rVV10 run on AlGa3S4Br4 (space group Cm) (remark: without LO-TO splitting) finished: highest zone-center phonon = 431 cm⁻¹
PBEsol run on Na2CsP (space group Pmmn, no. 59) (remark: without LO-TO splitting) finished: highest zone-center phonon = 227 cm⁻¹
PET-OMat-S (machine-learned potential) run on PtAl4Sn (space group P4/mmm) (remark: without LO-TO splitting) finished: highest zone-center phonon = 299 cm⁻¹
PET-OMAD-S+D3(BJ) (machine-learned potential) run on Zr2N2BrI (space group Pmm2, no. 25) (remark: without LO-TO splitting) finished: highest zone-center phonon = 646 cm⁻¹
SevenNet-l3i5 (machine-learned potential) run on ZrLaAs2 (space group R-3m, no. 166) (remark: without LO-TO splitting) finished: highest zone-center phonon = 195 cm⁻¹
PET-MAD-S 1.6 (machine-learned potential) run on Rb2Zn2PAs (space group P3m1) (remark: without LO-TO splitting) finished: highest zone-center phonon = 279 cm⁻¹
r2SCAN run on Gd4Rb3CsTe8 (space group R-3m, no. 166) (remark: without LO-TO splitting) finished: highest zone-center phonon = 143 cm⁻¹
GFN1-xTB (tight binding) run on CaF2-type nickel disilicide (remark: without LO-TO splitting) finished: highest zone-center phonon = 188 cm⁻¹
SevenNet-0 (machine-learned potential) run on LaMg2Li (space group Fm-3m, no. 225) (remark: without LO-TO splitting) finished: highest zone-center phonon = 174 cm⁻¹
MACE-MPA-0 (machine-learned potential) run on RhCoInAl (space group F-43m) (remark: without LO-TO splitting) finished: highest zone-center phonon = 253 cm⁻¹
PET-OMAD-S (machine-learned potential) run on YScTl2Te4 (space group P2/m) (remark: without LO-TO splitting) finished: highest zone-center phonon = 206 cm⁻¹
SevenNet-l3i5 (machine-learned potential) run on Ni8Co4Fe (space group C2/m, no. 12) (remark: without LO-TO splitting) finished: highest zone-center phonon = 304 cm⁻¹
PBEsol run on Ir7V (space group P-6m2, no. 187) (remark: without LO-TO splitting) finished: highest zone-center phonon = 232 cm⁻¹
SevenNet-0 (machine-learned potential) run on Sc3BiO7 (space group Cmcm) (remark: without LO-TO splitting) finished: highest zone-center phonon = 724 cm⁻¹
PET-OMat-S+D3(BJ) (machine-learned potential) run on Hg6S5Te (space group C2, no. 5) (remark: without LO-TO splitting) finished: highest zone-center phonon = 269 cm⁻¹
PET-OMAD-S (machine-learned potential) run on GaY2Sc2Sb5 (space group R-3m, no. 166) (remark: without LO-TO splitting) finished: highest zone-center phonon = 204 cm⁻¹
SG4 run on CuCaAlSe3 (space group Cm) (remark: without LO-TO splitting) finished: highest zone-center phonon = 377 cm⁻¹
HSE06+D3 run on bromosilane (space group Cmc21, no. 36) (remark: without LO-TO splitting) finished: highest zone-center phonon = 2290 cm⁻¹
PET-MAD-S 1.6 (machine-learned potential) run on In6P3BiSb2 (space group P3m1, no. 156) (remark: without LO-TO splitting) finished: highest zone-center phonon = 312 cm⁻¹
PBEsol run on Cu3Ti (space group Pm-3m, no. 221) (remark: without LO-TO splitting) finished: highest zone-center phonon = 239 cm⁻¹
MACE-MPA-0 (machine-learned potential) run on CdFe3N4 (space group Pc) (remark: without LO-TO splitting) finished: highest zone-center phonon = 457 cm⁻¹
rVV10 run on C6H4N2Se (space group P21/c, no. 14), P = 3 GPa (remark: without LO-TO splitting) finished: highest zone-center phonon = 3148 cm⁻¹
PET-OMat-S (machine-learned potential) run on BaSrInVO6 (space group F-43m) (remark: without LO-TO splitting) finished: highest zone-center phonon = 757 cm⁻¹
PET-OMAD-S (machine-learned potential) run on ordered Sn2.5Ge1.5C (space group R3m, no. 160) (remark: without LO-TO splitting) finished: highest zone-center phonon = 531 cm⁻¹
MACE-MPA-0 (machine-learned potential) run on PdCo3Fe (space group Imm2, no. 44) (remark: without LO-TO splitting) finished: highest zone-center phonon = 212 cm⁻¹
PET-OMat-S (machine-learned potential) run on ScInLi2SSe3 (space group P1, no. 1) (remark: without LO-TO splitting) finished: highest zone-center phonon = 330 cm⁻¹
MACE-MPA-0 (machine-learned potential) run on GaBAl3O8 (space group Cm, no. 8) (remark: without LO-TO splitting) finished: highest zone-center phonon = 1055 cm⁻¹
PBEsol run on TlBa2PCl2 (space group P-6m2, no. 187) (remark: without LO-TO splitting) finished: highest zone-center phonon = 247 cm⁻¹
EAM (force field) run on PdCo4Pt (space group P3m1, no. 156) (remark: without LO-TO splitting) finished: highest zone-center phonon = 309 cm⁻¹
PET-OMat-S (machine-learned potential) run on Al2Cu3RhZr2 (space group P3m1, no. 156) (remark: without LO-TO splitting) finished: highest zone-center phonon = 325 cm⁻¹
r2SCAN run on Cu2AgAsSe4 (space group P-42m, no. 111) (remark: doubtful: it relaxed to a cell whose proportions differ from the given one's by over 8%; without LO-TO splitting) finished: highest zone-center phonon = 203 cm⁻¹
PBEsol run on SnAlV4 (space group I422, no. 97) (remark: without LO-TO splitting) finished: highest zone-center phonon = 449 cm⁻¹